First-principles data

crystal; system; method; remark; result
layered hexagonal ZnS doped with 50 cat% Mg, held flat; 0 GPa, Zn24Mg24S48 quasirandom supercell, single configuration; HSE06 on r2SCAN+rVV10 geometries; this method missed its lab check; computed energy band gap (counting any defect levels) 2.9 eV
t-HfO2:Ho (P42/nmc) with 6.25% Ho on the cation sublattice and 1.56% charge-compensating V_O on the O sublattice; 0 GPa, Hf30Ho2O63 quasirandom supercell, single configuration; hybrid DFT (HSE06); "not checked against measurements; the tetragonal cell is distorted, and is tetragonal only on average; 4f levels left out"; computed energy band gap (counting any defect levels) 6.1 eV
Zr-doped layered hexagonal Al0.75Sc0.25N with charge-compensating cation vacancies (Zr on 6.25%, vacancies on 2.08% of cation sites), layers held flat; lattice-matched in plane to wurtzite (0001), biaxially strained by -2%, one SQS supercell (Al32Sc12Zr3N48); HSE06 on r2SCAN+rVV10 geometries; this method missed its lab check; computed energy band gap (counting any defect levels) 2.7 eV
In/La co-doped rocksalt AlN with 8.33% In and 8.33% La on the cation sites; 0 GPa, Al40In4La4N48 quasirandom supercell, single configuration; r2SCAN+rVV10; the same calculation in HSE06 missed its lab check; computed energy band gap (counting any defect levels) 2.9 eV
ML PtSe2/ML Al2Se3 vdW heterostructure (Al2Se3 in the polar α-In2Se3 phase); 1×1 on 1×1 supercell, polar layer strained to match, polarization pointing away from PtSe2, which sits on the sixfold-coordinated side; rev-vdW-DF2 with spin-orbit coupling; not checked against measurements; computed energy band gap 0.6 eV
antipolar Pbca phase of ZrO2 with Mg and Ta substituted on 6.25% and 12.5% of the cation sites, respectively; 0 GPa, Zr26Ta4Mg2O64 quasirandom supercell, single configuration; HSE06 on r2SCAN+rVV10 geometries; not checked against measurements; computed energy band gap (counting any defect levels) 4.8 eV
P21/c ZrO2 with 6.25% of the cations replaced by Sn; epitaxially strained to the (111) plane of the polar phase at -2% biaxial strain, in its own lowest-energy orientation, single Zr30Sn2O64 SQS; HSE06 on r2SCAN+rVV10 geometries; "not checked against measurements; the monoclinic phase is strongly distorted"; computed energy band gap (counting any defect levels) 5.6 eV
w-ZnO:Ca with Ca at 8.33% of cation sites; -1% biaxially strained (0001) film, disorder represented by a single Zn44Ca4O48 SQS, concerted polarization flip through the flat-layered hexagonal structure; HSE06 on r2SCAN+rVV10 geometries; -; computed energy band gap (at the transition state) 3.0 eV
Zr-doped layered hexagonal Zn0.67Mg0.33O with charge-compensating cation vacancies (Zr on 4.17%, vacancies on 4.17% of cation sites), layers held flat; 0 GPa, Zn28Mg16Zr2O48 quasirandom supercell, single configuration; DFT (r2SCAN); the same calculation in HSE06 missed its lab check; computed energy band gap (counting any defect levels) 2.1 eV
an antiparallel bilayer of CdI2-type CaCl2 in AbC AcB stacking; sites lettered from the bottom, anions in capitals; r2SCAN+rVV10; not checked against measurements; computed energy band gap 6.1 eV
w-ZnO:Cd with Cd at 25% of cation sites; (0001)-oriented film at +3% biaxial strain, single Zn36Cd12O48 special quasirandom structure, lowest unconstrained polarization-switching path found for 48 formula units; HSE06 on r2SCAN+rVV10 geometries; -; computed energy band gap (at the transition state) 2.1 eV
planar-constrained hexagonal h-ZnO with 16.7% of the cations replaced by Na and 16.7% by In; 0 GPa, Zn32Na8In8O48 quasirandom supercell, single configuration; HSE06 on r2SCAN+rVV10 geometries; this method missed its lab check; computed energy band gap (counting any defect levels) 1.7 eV